Calculated properties

- Cd2SeTe (P-4m2), uniaxial ε_[100] = +3%, ε_⊥ = 0: DFT (LDA) (remark: doubtful: the gap is so narrow that the bands may be inverted) directional harmonic mean hole mass ⟨1/m_h*⟩⁻¹ 0.079 m₀
- Zr2N2O (I4/mmm), biaxially strained by +3% in the (100) plane: DFT-HSE06 (remark: doubtful) directional harmonic mean hole mass ⟨1/m_h*⟩⁻¹ 0.634 m₀
- YSc3InN5 (Imm2): DFT-PBEsol directional harmonic mean hole mass ⟨1/m_h*⟩⁻¹ 0.450 m₀, optical transition energy (median) 4.417 eV
- C2H6Hg (P21/c), +2.25% shear, axes [001] and [010]: r2SCAN+D3(BJ)-ATM (remark: doubtful) directional harmonic mean hole mass ⟨1/m_h*⟩⁻¹ 1.378 m₀
- alpha-stannous sulfide (Pnma), biaxially strained by -1.6% in the (001) plane: DFT-r2SCAN directional harmonic mean hole mass ⟨1/m_h*⟩⁻¹ 0.683 m₀, elastic strain energy 1.598 meV/atom, average in-plane normal stress (+ tensile, − compressive) -0.621 GPa [experimental value: unstrained SnS (orthorhombic, Pnma): hole mass 0.95 m_e (density-of-states)]
- AgH4WNSe4 (I-4), cell parameters taken from AgH4WNS4: rev-vdW-DF2 directional harmonic mean hole mass ⟨1/m_h*⟩⁻¹ 0.746 m₀, optical transition energy (median) 3.050 eV
- C7H8N4Te (P21), biaxially strained by -3% in the (010) plane: HSE06+D3 (remark: doubtful) directional harmonic mean hole mass ⟨1/m_h*⟩⁻¹ 5.743 m₀
- AlAgMo2O8 (P-3m1): DFT-r2SCAN (remark: doubtful) directional harmonic mean hole mass ⟨1/m_h*⟩⁻¹ 6.597 m₀
- C7H5Br2NO2 (P-1): r2SCAN+D3(BJ) directional harmonic mean hole mass ⟨1/m_h*⟩⁻¹ 2.792 m₀
- barium magnesium tetrafluoride (Cmcm), uniaxial strain ε = +2% along [010]: DFT-PBEsol (remark: doubtful: two programs disagree under PBEsol) directional harmonic mean hole mass ⟨1/m_h*⟩⁻¹ 6.180 m₀
- W2MoS4Te2 (Cm): rev-vdW-DF2 directional harmonic mean hole mass ⟨1/m_h*⟩⁻¹ 0.904 m₀
- MgCd4S2Se3 (R3m): DFT-PBEsol directional harmonic mean hole mass ⟨1/m_h*⟩⁻¹ 0.248 m₀
- C51H33Cl3O4S4 (P1), at 2 GPa: rVV10 directional harmonic mean hole mass ⟨1/m_h*⟩⁻¹ 3.983 m₀
- Sr3GeH2 (Cmcm): DFT-PBEsol (remark: doubtful: the gap is so narrow that the bands may be inverted) directional harmonic mean hole mass ⟨1/m_h*⟩⁻¹ 0.843 m₀
- BeHg3S4 (P-43m): rMGGAC directional harmonic mean hole mass ⟨1/m_h*⟩⁻¹ 0.953 m₀, optical transition energy (median) 6.052 eV
- BeZn6S7 (R3m): DFT-PBEsol directional harmonic mean hole mass ⟨1/m_h*⟩⁻¹ 0.426 m₀, optical transition energy (median) 6.267 eV